DFT (r2SCAN) predicts that a (11-20)-oriented slab of VGaO2 (vanadium gallium oxide) (thickness ≈ 8 Å, indices referred to the ordered cell, In substituted for the outermost Ga) (remark: doubtful: the cells may be in different spin or electronic states, so their differences needn't come from the stated change) has an electronic DOS in a window of about ±0.2 eV centered on the Fermi energy of 0.325 states/eV per atom.

DFT (PBEsol) predicts that Pt8Al (I4/mmm) has an electronic DOS in a window of about ±0.2 eV centered on the Fermi energy of 0.892 states/eV per atom, a modulus of rigidity (Hill average) of 86.05 GPa, a VRH Young's modulus of 233.6 GPa, an elastic stiffness constant C11 of 405.1 GPa, an elastic stiffness constant C12 of 182.0 GPa and an elastic stiffness constant C13 of 234.3 GPa.

vdW-DF2 gives a 2D slab of MoReS3Te (Pm, monoclinic) (5L) (remark: doubtful: the cells may differ in a second way, such as a distortion that only some of them made, so their differences needn't come from the stated change) an electronic DOS in a window of about ±0.2 eV centered on the Fermi energy of 0.656 states/eV per atom.

DFT (PBEsol) predicts that the (10-10) surface of Zr3RuRh2 intermetallic (P-3m1, trigonal) (4.0 Å thin film) has an electronic DOS in a window of about ±0.2 eV centered on the Fermi energy of 0.877 states/eV per atom.

DFT (LDA) gives the (100) surface of FeCoPd2 (I4/mmm) (3.7 Å film) an electronic DOS in a window of about ±0.2 eV centered on the Fermi energy of 1.045 states/eV per atom, a spin polarisation of the electronic states near the Fermi level of -72.61 % and a largest local magnetic moment (spin contribution) of 3.124 μB.

HSEsol gives the (001) surface of Rh2Cu5 intermetallic (C2/c, monoclinic) (10.0 Å thin film) an electronic DOS in a window of about ±0.2 eV centered on the Fermi energy of 0.362 states/eV per atom.

DFT (PBEsol) predicts that the (110) surface of RhCoAl2 (Fm-3m) (12.3 Å film) has an electronic DOS in a window of about ±0.2 eV centered on the Fermi energy of 0.452 states/eV per atom.

DFT (r2SCAN) gives V4Fe5Ga intermetallic (P4/mmm, tetragonal) (remark: doubtful) an electronic DOS in a window of about ±0.2 eV centered on the Fermi energy of 0.949 states/eV per atom, a spin polarisation of the electronic states near the Fermi level of -8.56 % and a largest local magnetic moment (spin contribution) of 2.480 μB.

DFT (r2SCAN) predicts that the (110) surface of MgHf2Ir3 intermetallic (P4/mmm, tetragonal) (8.9 Å thin film) (remark: doubtful) has an electronic DOS in a window of about ±0.2 eV centered on the Fermi energy of 0.469 states/eV per atom.

HISS gives the (010) surface of Sr2Cu intermetallic (Pnma, orthorhombic) (6.4 Å thin film) (remark: doubtful) an electronic DOS in a window of about ±0.2 eV centered on the Fermi energy of 0.582 states/eV per atom.

WC gives the (100) surface of VWMoGe6 (vanadium tungsten molybdenum germanide) (Fmm2, orthorhombic) (4.6 Å thin film) an electronic DOS in a window of about ±0.2 eV centered on the Fermi energy of 0.662 states/eV per atom.

DFT (PBEsol) gives the (11-20) surface of Y3AuZn2 (P-3m1) (5.0 Å film) an electronic DOS in a window of about ±0.2 eV centered on the Fermi energy of 1.162 states/eV per atom.

DFT (r2SCAN) predicts that the (001) surface of Pd3Ag2S (palladium silver sulfide) (P4132, cubic) (5.4 Å thin film) has an electronic DOS in a window of about ±0.2 eV centered on the Fermi energy of 0.473 states/eV per atom.

HSEsol predicts that the Ti3Ni3GeSi2(10-10) surface (P-62m, hexagonal) (5.3 Å thin film) has an electronic DOS in a window of about ±0.2 eV centered on the Fermi energy of 0.479 states/eV per atom.

DFT (r2SCAN) gives V3Ru intermetallic (Cmcm, orthorhombic) an electronic DOS in a window of about ±0.2 eV centered on the Fermi energy of 0.527 states/eV per atom.

optB88-vdW predicts that a (001)-oriented slab of Ti2NbGe6 (titanium niobium germanide) (t_film ≈ 14 Å, surface ∥ parent {0001}_hex, Hf replacing the outermost Ti) has an electronic DOS in a window of about ±0.2 eV centered on the Fermi energy of 0.538 states/eV per atom.

optPBE-vdW gives a (010)-oriented slab of Y3FeAg intermetallic (approximately 8 Å thick, indexed in the unit cell of the ordered structure) an electronic DOS in a window of about ±0.2 eV centered on the Fermi energy of 1.024 states/eV per atom.

DFT (r2SCAN) predicts that the (100) surface of Co2Pt5Ni3 intermetallic (C2/m, monoclinic) (4.1 Å thin film) has an electronic DOS in a window of about ±0.2 eV centered on the Fermi energy of 0.794 states/eV per atom, a spin polarisation of the electronic states near the Fermi level of -54.58 % and a largest local magnetic moment (spin contribution) of 2.324 μB.

r2SCAN+D3(BJ)+SOC gives the (110) surface of Ca4YIn5 (P4/mmm) (10.7 Å film) (remark: doubtful) an electronic DOS in a window of about ±0.2 eV centered on the Fermi energy of 0.618 states/eV per atom.

DFT (PBEsol) predicts that the (010) surface of Ni3AgSn3 intermetallic (Cm, monoclinic) (10.2 Å thin film) has an electronic DOS in a window of about ±0.2 eV centered on the Fermi energy of 0.670 states/eV per atom.

hybrid DFT (HSE06) gives the (11-20) surface of PdAu3In3Sn3 intermetallic (P3m1, trigonal) (4.4 Å thin film) an electronic DOS in a window of about ±0.2 eV centered on the Fermi energy of 0.406 states/eV per atom.

v2-sregTM gives Zr2RuGe2 (zirconium ruthenium germanide) (P4/mbm, tetragonal) an electronic DOS in a window of about ±0.2 eV centered on the Fermi energy of 0.342 states/eV per atom.

DFT (LDA) gives the (10-10) surface of ScZr8 intermetallic (P6/mmm, hexagonal) (14.9 Å thin film) an electronic DOS in a window of about ±0.2 eV centered on the Fermi energy of 1.226 states/eV per atom.

DFT (LDA) gives the (110) surface of Zr2PdGa intermetallic (P4/mmm, tetragonal) (10.7 Å thin film) an electronic DOS in a window of about ±0.2 eV centered on the Fermi energy of 0.895 states/eV per atom.

DFT (r2SCAN) gives a (11-20)-oriented slab of CaLaPd4Ga2 intermetallic (slab thickness of about 9 Å) an electronic DOS in a window of about ±0.2 eV centered on the Fermi energy of 0.542 states/eV per atom.

DFT (r2SCAN) predicts that the (100) surface of Ti2CoIn intermetallic (C2/m, monoclinic) (12.3 Å thin film) has an electronic DOS in a window of about ±0.2 eV centered on the Fermi energy of 0.818 states/eV per atom.

DFT (LDA) predicts that NiGaO3 (nickel gallium oxide) (R-3, rhombohedral) has an electronic DOS in a window of about ±0.2 eV centered on the Fermi energy of 0.434 states/eV per atom, a spin polarisation of the electronic states near the Fermi level of 99.57 % and a largest local magnetic moment (spin contribution) of 0.729 μB.

DFT (r2SCAN) predicts that the (001) surface of Au3Sn2Ge2 (gold tin germanide) (C2/m, monoclinic) (12.5 Å thin film) (remark: doubtful) has an electronic DOS in a window of about ±0.2 eV centered on the Fermi energy of 0.416 states/eV per atom.

DFT (r2SCAN) gives the (11-20) surface of AgSn2Sb (silver tin antimonide) (R-3m, rhombohedral) (6.3 Å thin film) (remark: doubtful) an electronic DOS in a window of about ±0.2 eV centered on the Fermi energy of 0.502 states/eV per atom.

HISS predicts that the (110) surface of SrLa4Ag5 intermetallic (P4/mmm, tetragonal) (10.7 Å thin film) has an electronic DOS in a window of about ±0.2 eV centered on the Fermi energy of 0.765 states/eV per atom.

hybrid DFT (HSE06) gives the (100) surface of V2WSi2 (vanadium tungsten silicide) (P4/mbm, tetragonal) (19.3 Å thin film) an electronic DOS in a window of about ±0.2 eV centered on the Fermi energy of 0.428 states/eV per atom.

WC gives the (001) surface of PuSb (Fm-3m) (9.2 Å film) an electronic DOS in a window of about ±0.2 eV centered on the Fermi energy of 5.237 states/eV per atom, a spin polarisation of the electronic states near the Fermi level of 96.92 % and a largest local magnetic moment (spin contribution) of 4.958 μB.